{"formula": "the gas-phase ion-pair formation e⁻ + GeH2(PH3) → GeH(PH3)⁺ + H⁻ + e⁻", "xc": "ωB97M-V//ωB97X-D3(BJ)", "remark": "not checked against measurements", "thermodynamic threshold (T = 0 K) [eV]": 8.84}
{"formula": "Mo((CH3)3CN)2N adsorbed on Mo/N-terminated β-Mo2N(001)", "xc": "rev-vdW-DF2", "remark": "the program warned about an electronic state", "closest Mo(ads)–N(surf) contact [Å]": 2.00, "nearest-neighbour distance from adsorbate Mo to surface Mo [Å]": 2.60, "closest N(ads)–Mo(surf) contact [Å]": 1.99, "longest C–C bond in the adsorbed species [Å]": 1.54, "length of the longest Mo-N bond within the adsorbed species [Å]": 1.97, "internal C-N bond length of the adsorbate [Å]": 1.46}
{"formula": "[Ge(C6H4O2)(OH)2(H2O)](aq) + C6H6O2(aq) = [Ge(C6H4O2)2(H2O)2](aq) + H2O", "case": "ligand, in any protonation state: catecholate", "xc": "ωB97M-V/SMD//B3LYP-D4 with no outer waters", "remark": "not checked against measurements, and ωB97M-V/SMD's mean absolute error on binding constants is 8.1 log units", "log10 equilibrium constant (25 °C)": -1.2, "standard Gibbs free energy of reaction at 25 °C [kJ mol⁻¹]": 6.8}
{"formula": "Os", "sg": "P6_3/mmc", "case": "carbon interstitial at the I2 intrinsic stacking fault on the (0001) plane", "xc": "DFT (r2SCAN)", "Bader charge on C at the most stable fault site [e]": -1.04, "distance between carbon and its closest atom at the energetically most favorable site in the fault [Å]": 2.054, "net atomic charge of C from Bader analysis, far from the fault [e]": -1.07, "shortest bond length of C in the bulk-like region away from the fault [Å]": 2.025, "defect relaxation volume away from the fault, in the bulk-like region [Å^3]": 7.6}